crystal & space group & system & functional & remark & result \\
\hline
WSe$_{2}$ (dopant: Nb, doping density: 10^19.8/cm³, growth: 600 °C at anion share 0.1) & - & - & r2SCAN & an upper limit & log10 of the number of compensating elementary charges per cm³ 12 \\
GaN: GaN with 1 F, 1 O and 2 H added, and 1 Ga and 1 N removed, in charge state −1, structure 0a6bfa & - & - & PBEsol & - & energy difference ΔE with respect to the starting configuration 0.35 eV \\
MgO: MgO with 1 B, 1 O and 2 H added, and 2 Mg removed, in charge state −1, structure ed25f5 & - & - & PBEsol & - & energy difference ΔE with respect to the starting configuration -7.46 eV \\
tin in Al$_{34}$Ga$_{14}$N$_{48}$ & - & - & HSE (32% exact exchange) & - & energy above the strain-free binary end members 9 meV per cation \\
YCuSn & P63/mmc & - & r²SCAN & - & total magnetic moment per atom 0.00 Bohr magnetons per atom \\
Mo$_{2}$Zn$_{3}$B$_{2}$ & Cmmm & - & r2SCAN+rVV10 & - & total magnetic moment per atom 0.00 Bohr magnetons per atom \\
RuMo2Se4 & P-1 & neutral Se vacancy, Se-rich & r2SCAN+rVV10 & - & energy of formation 3.07 eV \\
Si: the Si(001) surface with 1 C and 2 H added, and 2 Si removed, structure 63a100 & - & - & PBEsol & - & energy difference ΔE with respect to the starting configuration -1.09 eV \\
gallium-doped SnS with a dopant concentration of 10^17.9 cm⁻³, annealed at 275 °C after growth at 295 °C, an anion share of 1 and a hydrogen partial pressure of 10^−2.5 bar & - & - & r2SCAN & hydrogen from H2 or its compound with the anion, whichever gives it the lower chemical potential & log₁₀ of the free-hole density n$_{h}$ in cm⁻³ 19.42; acceptor ionisation energy 0.0617 eV; log10 of the solubility limit in cm⁻³ 12.70; chemical potential excess over saturation 0.587 eV \\
Ru$_{3}$Ir$_{5}$P$_{4}$ & P$\bar{4}$3m & - & r²SCAN & - & total magnetic moment per atom 0.00 Bohr magnetons per atom \\
K$_{8}$(O$_{2}$)(PO$_{4}$)$_{2}$ & C2/m & - & r²SCAN & - & E$_{compound}$ − E$_{competing}$ phases 32 meV atom⁻¹ \\
elpasolite Cs2NaYF6 & Fm-3m & - & r²SCAN & - & calculated density 4.44 g/cm^3; E$_{compound}$ − E$_{competing}$ phases -29 meV atom⁻¹; energy of cohesion 4.79 eV atom⁻¹ \\